Task: estimate the SevenNet-0 (machine-learned potential) result for Ca<sub>6</sub>SnGeO<sub>2</sub> (space group P4/mmm, No. 123).
Answer: volume 22.0 Å³/atom

Q: What does r2SCAN give for a ZrTiSi<sub>4</sub>(001) slab (space group P2/c, No. 13) (d<sub>slab</sub> = 4.3 Å)?
A: The mean distance to the nearest neighbour is 2.460 Å, the distance between the film's outermost nuclei is 3.010 Å and the shortest distance between two atoms is 2.387 Å.